Simulation summary

ZnMoO4 (space group P63mc) was studied in r2SCAN, where its magnetic moment equals 0.00 μB per atom.

Within r2SCAN, Mn₃B₂N (space group Cmmm, orthorhombic) is found to have a magnetic moment of 0.00 μB per atom.